Computed values

GaBNP (Amm2); r2SCAN+rVV10; computed VBM–CBM gap: 0.0 eV
face-centered cubic Mg; PBEsol (remark: doubtful); avg. NN distance rNN: 3.172 Å; mean distance between the magnesium site and the 12 closest atoms: 3.172 Å
Chevrel-phase AgMo₆S₈, ε_[11̄00] = +0.75%, uniaxial; PET-MAD-S 1.6 (machine-learned potential); energy difference ΔE with respect to the unstrained lattice: 0.072 meV per atom; uniaxial stress σ (positive in tension): 0.257 GPa
CuAu-ordered Ga₂PAs (P4̄m2); r²SCAN; arithmetic mean of the Voigt and Reuss shear moduli: 56.62 GPa; Young's modulus E in the Hill approximation: 138.6 GPa; elastic stiffness c11: 176.9 GPa; elastic stiffness c12: 27.00 GPa; elastic stiffness c13: 55.10 GPa